formula, space group, case, functional, remark, result
"titanium-doped HfO2 in the polar Pca2_1 phase, Ti on 6.25% of cation sites", -, "film constrained in plane to the (001) net of the polar phase, biaxially strained by +1%, own lowest-energy orientation, alloy modeled by one Hf30Ti2O64 SQS", r2SCAN, not checked against measurements, energy relative to the polar Pca21 film -4.8 meV per formula unit
Ti2CN, I41/amd, "Re migration by the vacancy mechanism, an ordered alloy, on Ti's site, paired with a vacancy of Ti", PBEsol on r²SCAN geometries, not checked against measurements, solute-vacancy binding energy (positive if they attract) 0.52 eV
LaF3(0001), -, "reaction La(CF3COO)3* → La vacancy + La(CF3COO)3(g) at a top La atom (originally bonded to 9 F), 1.33 nm² cell", rev-vdW-DF2//r²SCAN+rVV10, not checked against measurements, desorption energy of the etch product 5.71 eV
neutral aqueous hydrolysis of Si(OSiH3)(OH)2–OH (a cluster mimicking SiO2) at the Si–O bond, -, "extra explicit H2O: 3, medium: pure water, mechanism: associative", DLPNO-CCSD(T)/CBS//B3LYP-D4 plus ωB97M-V/SMD solvation, this method missed its lab check; the change with temperature is unreliable, "log10 of the Eyring rate per bond in s⁻¹ (80 °C, in pure water) -2.8; log10 of the Eyring rate per bond in s⁻¹ (160 °C, in pure water) -1.9"